Calculated properties

When the (2-21) face of Sc5AsS6 in P-1, no. 2 is calculated with r²SCAN, the ionization potential (IP) is 5.24 eV.
We ran r²SCAN on LaTa5O14 in Pmma and found that its atomic volume is 12.1 Å3/atom.
We ran r²SCAN on Fe2CoNi3 in P4/mmm, no. 123 and found that its largest atom-resolved magnetic moment is 3.10 Bohr magnetons, its net magnetization is 1.70 T, its absolute spin polarisation at the Fermi level is 60 % and its E(lowest non-FM order) − E(FM) is 18.2 meV per magnetic atom.
We ran HSE06 on Pb26SiS27 in R3m and found that its calculated E_g is 0.69 eV.
We ran GGA-PBEsol on B20 CrGe and found that its formation energy per atom is -0.05 eV/atom.
When MgIn2SnAs4 in I-42m, no. 121 is calculated with r2SCAN+rVV10, the compression modulus is 58 GPa.
When HfNb15V15WO80 in Pm, no. 6 is calculated with r²SCAN, the density is 3.40 g cm⁻³, the energy relative to competing phases is 16 meV/atom and the cohesion energy is 6.34 eV/atom.
When Cu5O3 in P-3m1, no. 164 is calculated with r²SCAN, the elastic shear modulus is 6 GPa and the Young modulus is 17 GPa.
When the (10-12) face of CsSc2ThTe2 in P-3m1, no. 164 is calculated with r²SCAN, the vacuum work function is 2.42 eV.
When CaHfGe2Se6 in R3 is calculated with HSE06+D3, the calculated E_g is 2.05 eV.
We ran r2SCAN+rVV10 on Li2H4TeO6 in C2/m, no. 12 and found that its atomic volume is 8.6 Å3/atom.
We ran HSE06 on BiInO4 in P2/c, no. 13 and found that its calculated E_g is 1.11 eV.
When the (131) face of Sc2Ru3Ga in Cmmm, no. 65 is calculated with r²SCAN, the vacuum work function is 4.26 eV.
When La7Bi3O6S9 in Cm, no. 8 is calculated with rev-vdW-DF2, the formation energy per atom is -2.29 eV/atom.
We ran r2SCAN+rVV10 on NaSiTe2 in P21 and found that its density is 3.83 g cm⁻³, its energy relative to competing phases is 74 meV/atom and its cohesion energy is 3.20 eV/atom.
We ran r²SCAN on the (001) surface of CaSc2O4 in Pnma and found that its ionization potential (IP) is 5.98 eV.